rev-vdW-DF2 run on cyclo[C(C(C)(CH3))CHCHC(CO)CHCH]* + O* → cyclo[C(C(C)(CH2))CHCHC(CO)CHCH]* + OH* on Ru(10-11) (remark: this method missed its lab check) finished: activation barrier from the separately adsorbed reactants = 1.21 eV
r2SCAN+rVV10//rev-vdW-DF2 run on Mo(110) surface reaction H* + Zn(C2H5)* → C2H6* + Zn* (remark: the same calculation in rev-vdW-DF2 missed its lab check; only an estimate, as no saddle converged) finished: activation barrier from the separately adsorbed reactants = 0.96 eV